DFT results

DFT-PBE gives ZrSiC2 (space group P63mc) an energy of formation of 0.0 eV/atom.
DFT-PBEsol gives orthorhombic ordered MnGa0.75Al0.25 (space group Pmmm) an energy of formation of -0.2 eV/atom.
DFT-r2SCAN predicts that Ge3SnO8 (space group C2/m) has an energy of formation of -1.8 eV/atom.
DFT-PBEsol gives rhombohedral CoF3 (space group R-3c) (remark: doubtful: it includes the strain energy of another functional's geometry) an energy of formation of -1.7 eV/atom. In the lab, CoF3 (R-3c) shows a formation enthalpy of -187 kcal/mol (single crystal, 298 K).
DFT (LDA) gives monoclinic ScBN2 (space group Cm) (remark: doubtful: it includes the strain energy of another functional's geometry) an energy of formation of -1.1 eV/atom.
TPSS predicts that rhombohedral MgGeHf2O6 (space group R3) (remark: doubtful: it includes the strain energy of another functional's geometry) has an energy of formation of -2.8 eV/atom.
DFT (LDA) predicts that hexagonal ReWS4 (space group P-6m2) (remark: doubtful: it includes the strain energy of another functional's geometry) has an energy of formation of -0.7 eV/atom.
DFT-r2SCAN gives tetragonal Ca4InBi (space group P4mm) an energy of formation of -0.6 eV/atom.